Computed values

As2MoSc6(10-10) slab (P-62m, #189), t_film = 18.8 Å
functional: r2SCAN
mean distance to the nearest neighbour: 2.781 Å
distance between the film's outermost nuclei: 17.29 Å
shortest distance between two atoms: 2.678 Å

SnGeSe2 (P21/m), sheet, 2 layers
functional: r2SCAN+rVV10
mean distance to the nearest neighbour: 2.608 Å
height between the outermost atoms: 8.627 Å
mean spacing of the layers: 5.628 Å